First-principles data

RuIr [No. 164], -3% biaxial strain in the (0001) plane by WC (remark: doubtful: the average over energy may be far from the value at the Fermi level itself, and can even change the other way) -> mean density of states in a window of roughly ±0.2 eV centred on EF 0.899 states/eV per atom
YPt₃B₂ [No. 191] by LDA -> mean density of states in a window of roughly ±0.2 eV centred on EF 0.575 states/eV per atom
HfTiN [P4/nmm], on the lattice of HfCrN by r²SCAN+rVV10 -> mean density of states in a window of roughly ±0.2 eV centred on EF 0.685 states/eV per atom
GaIn₂B₂P₄N [No. 44] by PBEsol -> mean density of states in a window of roughly ±0.2 eV centred on EF 0.089 states/eV per atom
V₆MoFe [No. 123], +1.6% biaxial strain in the (001) plane by v2-sregTM -> mean density of states in a window of roughly ±0.2 eV centred on EF 1.053 states/eV per atom
V₆WFe [No. 38] by SG4 -> mean density of states in a window of roughly ±0.2 eV centred on EF 1.100 states/eV per atom
HfSTe [R-3m], at 2 GPa by r²SCAN+rVV10 -> mean density of states in a window of roughly ±0.2 eV centred on EF 0.171 states/eV per atom
D022 VPd3 [I4/mmm] by PBEsol -> mean density of states in a window of roughly ±0.2 eV centred on EF 0.834 states/eV per atom, average vF 2.910 10⁵ m/s, spin polarisation near the Fermi level 20.20 %, largest atomic spin magnetic moment 0.337 μB